| Formula | System | Functional | Remark | Result |
|---|---|---|---|---|
| excess chlorine atom in a-W64B20N16 | in one cell, at the highest saddle of the easiest endless path, with nearby atoms W 2.22, W 2.27, W 2.31, W 2.44, N 2.53, N 2.55, W 2.57 Å away | r2SCAN meta-GGA | a learned potential made the glass | Bader effective charge of Cl -0.87 e; approximate partial volume of Cl 18.8 Å³; largest displacement of any host atom (here W) 0.93 Å |
| gas-phase ion-pair formation e⁻ + W(CO)4(PMe3) → W(CO)3(PMe3)⁻ + CO⁺ + e⁻ | - | r2SCAN-D4//ωB97X-D3(BJ) | not checked against measurements | minimum energy thermochemically required for the reaction at 0 K 14.56 eV |
| aqueous reaction of water with the SiO2 model cluster Si(OH)F2-OSiH3 that breaks the Si–O bond | 2 further explicit waters, in pure water, associative path | ωB97M-V/C-PCM//B3LYP-D4 | this method missed its lab check | ΔGPC relative to isolated reactants (T = 25 °C) 19.0 kJ/mol |
| amorphous In-Zn mixed oxide with a molar In-to-Zn ratio of 1:5 | O atom (bonded to 2 In and 1 Zn; 3.62 Å from the defect) at an O vacancy (charge 0; the missing O was bonded to 1 In and 3 Zn; nearest metals Zn at 1.5 Å, Zn at 2.0 Å, Zn at 2.4 Å, In at 2.5 Å and Zn at 3.1 Å) | HSE06 on r2SCAN geometries | such values missed their lab check; a learned potential made the glass | ¹⁷O quadrupole coupling C_Q (eQV_zz/h) 5.79 MHz |
| H-passivated 4H-SiC(0001), one H per surface Si, after H→I exchange of 6.1 atoms per nm² | removal of one surface atom as CI4(g), 0.98 nm² cell | rev-vdW-DF2//r2SCAN+rVV10 | not checked against measurements; an upper bound; on the hexagonally stacked one of this polytype's two terraces | removal energy at the easiest site found, with any ligands taken from the surface 11.71 eV |
| amorphous SiO2 with 4.1 F per nm² | O atom (bonded to C and Hf; one of 3 alike) of intact adsorbed Hf(OMe)4, coverage 0.69 per nm² | r2SCAN ΔSCF on r2SCAN+rVV10 geometries | not checked against measurements; one small patch, and a learned potential made the glass; the surface is metastable, as it has a lower form; at best metastable, as a reacted form is lower | O 1s core-level shift with respect to O bound to C and Hf in gaseous hafnium tetramethoxide 0.69 eV; initial-state part of the O 1s shift (relative to O bonded to C and Hf in gaseous Hf(OMe)4) 1.25 eV; final-state (screening) part of the O 1s shift (relative to O bonded to C and Hf in gaseous Hf(OMe)4) -0.56 eV |
| uncoated rutile-phase TiO2(110) | ordered monolayer of the sulfonic acid C4H10O3S (R-SO3H → RSO3* + H*, R = butyl, H* on a surface anion), 2.61 molecules per nm², 1 per cell | BEEF-vdW on rev-vdW-DF2 geometries | not checked against measurements; sensitive to the slab's thickness | energy of reaction per attached molecule starting from the unfunctionalised substrate and the gas (negative if downhill) -1.78 eV |
| gallium(III) nitride (GaN) | Al-N pair (Al_Ga–N_i), charge +3, atom: Ga with 4 N at 1.87 to 2.34 Å, 2.8 Å from the defect | r2SCAN ΔSCF | such values missed their lab check, which had only other elements | Ga 2p XPS chemical shift relative to the defect-free host 1.88 eV; initial-state term of ΔEB(Ga 2p) (defective minus perfect crystal) 1.98 eV; final-state relaxation contribution to the Ga 2p BE shift from the perfect-lattice value -0.10 eV |